Calculated properties

Crystal & Symmetry & Method & Result \\
\hline
CrLiRb$_2$O$_4$ & #70 & r²SCAN+U & mean Bader basin volume V$_{Bader}$ of Rb 26.9 Å³; mean Bader basin volume V$_{Bader}$ of Li 2.8 Å³; mean Bader basin volume V$_{Bader}$ of Cr 7.8 Å³; mean Bader basin volume V$_{Bader}$ of O 19.1 Å³ \\
Ti3AlN & Pm-3m & r²SCAN & mean Bader basin volume V$_{Bader}$ of Ti 11.5 Å³; mean Bader basin volume V$_{Bader}$ of Al 23.4 Å³; mean Bader basin volume V$_{Bader}$ of N 11.6 Å³ \\
CaMg6Zn6 & Immm & r²SCAN & mean Bader basin volume V$_{Bader}$ of Ca 15.5 Å³; mean Bader basin volume V$_{Bader}$ of Mg 8.4 Å³; mean Bader basin volume V$_{Bader}$ of Zn 28.5 Å³ \\
Cs2LiCuH4 & Fddd & r²SCAN & mean Bader basin volume V$_{Bader}$ of Cs 39.7 Å³; mean Bader basin volume V$_{Bader}$ of Li 3.6 Å³; mean Bader basin volume V$_{Bader}$ of Cu 19.0 Å³; mean Bader basin volume V$_{Bader}$ of H 14.2 Å³ \\
TaPdTe5 & Cmcm & r²SCAN+rVV10 & mean Bader basin volume V$_{Bader}$ of Pd 18.2 Å³; mean Bader basin volume V$_{Bader}$ of Ta 14.7 Å³; mean Bader basin volume V$_{Bader}$ of Te 32.8 Å³ \\
Rh$_3$SrB$_2$ & #191 & r²SCAN & mean Bader basin volume V$_{Bader}$ of Sr 15.5 Å³; mean Bader basin volume V$_{Bader}$ of Rh 16.5 Å³; mean Bader basin volume V$_{Bader}$ of B 7.9 Å³ \\
silicon diarsenide & #12 & r²SCAN+rVV10 & mean Bader basin volume V$_{Bader}$ of Si 13.9 Å³; mean Bader basin volume V$_{Bader}$ of As 28.6 Å³ \\
NbCeO$_4$I & #12 & r²SCAN & mean Bader basin volume V$_{Bader}$ of Ce 17.1 Å³; mean Bader basin volume V$_{Bader}$ of Nb 10.8 Å³; mean Bader basin volume V$_{Bader}$ of O 16.2 Å³; mean Bader basin volume V$_{Bader}$ of I 43.6 Å³ \\
ordered Mg$_{0.5}$Zn$_{0.5}$Se & #122 & r²SCAN+rVV10 & mean Bader basin volume V$_{Bader}$ of Mg 6.8 Å³; mean Bader basin volume V$_{Bader}$ of Zn 14.7 Å³; mean Bader basin volume V$_{Bader}$ of Se 37.7 Å³ \\
La$_4$S$_7$ & #121 & r²SCAN & mean Bader basin volume V$_{Bader}$ of La 20.6 Å³; mean Bader basin volume V$_{Bader}$ of S 26.8 Å³ \\
Al$_6$Ni & #63 & r²SCAN & mean Bader basin volume V$_{Bader}$ of Ni 26.1 Å³; mean Bader basin volume V$_{Bader}$ of Al 13.1 Å³ \\
Sc$_6$CoTe$_5$ & #12 & r²SCAN+rVV10 & mean Bader basin volume V$_{Bader}$ of Co 28.9 Å³; mean Bader basin volume V$_{Bader}$ of Sc 12.4 Å³; mean Bader basin volume V$_{Bader}$ of Te 38.4 Å³ \\
MnCeNa$_2$Se$_4$ & #10 & r²SCAN & mean Bader basin volume V$_{Bader}$ of Na 9.7 Å³; mean Bader basin volume V$_{Bader}$ of Ce 19.2 Å³; mean Bader basin volume V$_{Bader}$ of Mn 13.2 Å³; mean Bader basin volume V$_{Bader}$ of Se 36.2 Å³ \\
Pb$_2$V$_2$O$_{11}$Se$_2$ & #2 & r²SCAN & mean Bader basin volume V$_{Bader}$ of Pb 21.7 Å³; mean Bader basin volume V$_{Bader}$ of V 6.7 Å³; mean Bader basin volume V$_{Bader}$ of Se 13.9 Å³; mean Bader basin volume V$_{Bader}$ of O 14.0 Å³ \\
AuPdYSi$_2$ & #119 & r²SCAN & mean Bader basin volume V$_{Bader}$ of Y 15.4 Å³; mean Bader basin volume V$_{Bader}$ of Pd 18.8 Å³; mean Bader basin volume V$_{Bader}$ of Au 21.9 Å³; mean Bader basin volume V$_{Bader}$ of Si 15.9 Å³ \\
Al$_2$Ba$_3$Si$_2$ & #71 & r²SCAN & mean Bader basin volume V$_{Bader}$ of Ba 31.2 Å³; mean Bader basin volume V$_{Bader}$ of Al 20.8 Å³; mean Bader basin volume V$_{Bader}$ of Si 43.1 Å³ \\
ordered ZnGa$_{1.75}$Al$_{0.25}$ & #164 & r²SCAN & mean Bader basin volume V$_{Bader}$ of Zn 15.5 Å³; mean Bader basin volume V$_{Bader}$ of Ga 18.1 Å³; mean Bader basin volume V$_{Bader}$ of Al 12.8 Å³ \\
SnSc$_3$Na$_3$O$_8$ & #166 & r²SCAN & mean Bader basin volume V$_{Bader}$ of Na 8.3 Å³; mean Bader basin volume V$_{Bader}$ of Sc 8.5 Å³; mean Bader basin volume V$_{Bader}$ of Sn 9.9 Å³; mean Bader basin volume V$_{Bader}$ of O 16.0 Å³ \\
TlSbTe2 & R-3m & r²SCAN+rVV10 & mean Bader basin volume V$_{Bader}$ of Tl 31.2 Å³; mean Bader basin volume V$_{Bader}$ of Sb 25.7 Å³; mean Bader basin volume V$_{Bader}$ of Te 38.1 Å³ \\
ScAuGe & P-62m & r²SCAN & mean Bader basin volume V$_{Bader}$ of Sc 11.4 Å³; mean Bader basin volume V$_{Bader}$ of Au 23.3 Å³; mean Bader basin volume V$_{Bader}$ of Ge 20.0 Å³ \\
Hg$_2$LiBr$_5$ & #1 & r²SCAN+rVV10 & mean Bader basin volume V$_{Bader}$ of Li 4.0 Å³; mean Bader basin volume V$_{Bader}$ of Hg 25.4 Å³; mean Bader basin volume V$_{Bader}$ of Br 35.6 Å³ \\
Ba$_3$GeO$_5$ & #130 & r²SCAN & mean Bader basin volume V$_{Bader}$ of Ba 23.5 Å³; mean Bader basin volume V$_{Bader}$ of Ge 8.0 Å³; mean Bader basin volume V$_{Bader}$ of O 15.7 Å³ \\
CaAlCmO4 & I4mm & r²SCAN & mean Bader basin volume V$_{Bader}$ of Ca 11.4 Å³; mean Bader basin volume V$_{Bader}$ of Al 3.0 Å³; average Bader volume of Cm 16.3 Å³; mean Bader basin volume V$_{Bader}$ of O 12.7 Å³ \\
uranium oxysulfide & #129 & r²SCAN & mean Bader basin volume V$_{Bader}$ of U 16.8 Å³; mean Bader basin volume V$_{Bader}$ of O 10.6 Å³; mean Bader basin volume V$_{Bader}$ of S 22.5 Å³ \\
MoTiB$_2$ & #38 & r²SCAN & mean Bader basin volume V$_{Bader}$ of Ti 8.6 Å³; mean Bader basin volume V$_{Bader}$ of Mo 14.0 Å³; mean Bader basin volume V$_{Bader}$ of B 9.2 Å³ \\
AgNi$_8$La$_3$ & #160 & r²SCAN & mean Bader basin volume V$_{Bader}$ of La 18.9 Å³; mean Bader basin volume V$_{Bader}$ of Ni 13.8 Å³; mean Bader basin volume V$_{Bader}$ of Ag 17.8 Å³ \\
FeMgBr$_4$ & #12 & r²SCAN+U+rVV10 & mean Bader basin volume V$_{Bader}$ of Mg 5.8 Å³; mean Bader basin volume V$_{Bader}$ of Fe 11.8 Å³; mean Bader basin volume V$_{Bader}$ of Br 34.6 Å³ \\
Ga$_2$Pt$_2$ThLi & #164 & r²SCAN & mean Bader basin volume V$_{Bader}$ of Li 3.3 Å³; mean Bader basin volume V$_{Bader}$ of Th 21.8 Å³; mean Bader basin volume V$_{Bader}$ of Pt 27.0 Å³; mean Bader basin volume V$_{Bader}$ of Ga 15.6 Å³ \\
nickel nitrate & #205 & r²SCAN+U & mean Bader basin volume V$_{Bader}$ of Ni 9.4 Å³; mean Bader basin volume V$_{Bader}$ of N 5.6 Å³; mean Bader basin volume V$_{Bader}$ of O 12.9 Å³ \\
PdRh$_8$ & #139 & r²SCAN & mean Bader basin volume V$_{Bader}$ of Rh 13.8 Å³; mean Bader basin volume V$_{Bader}$ of Pd 14.1 Å³ \\
Ti$_2$PaO$_6$ & #162 & r²SCAN & mean Bader basin volume V$_{Bader}$ of Pa 15.8 Å³; mean Bader basin volume V$_{Bader}$ of Ti 7.2 Å³; mean Bader basin volume V$_{Bader}$ of O 13.0 Å³ \\
Ba8InAl2 & Immm & r²SCAN & mean Bader basin volume V$_{Bader}$ of Ba 37.1 Å³; mean Bader basin volume V$_{Bader}$ of In 63.6 Å³; mean Bader basin volume V$_{Bader}$ of Al 58.3 Å³ \\